Computed values

| Compound | Space group | Theory | Result |
|---|---|---|---|
| FeTi3TaO10 | Imma | HSE06 hybrid DFT | largest atomic moment 3.88 μB; magnetisation 0.00 T |
| rhombohedral Pa2Ta4Al7 | No. 166 | r2SCAN meta-GGA | volume 18 Å³ per atom |
| V3Mo2B12 | P6/mmm | r2SCAN meta-GGA | formation energy -0.5 eV per atom |
| orthorhombic Be2PoTe | No. 26 | r2SCAN+rVV10 | density 6.23 g/cm³; energy above competing phases 9 meV/atom; cohesive energy 3.46 eV/atom |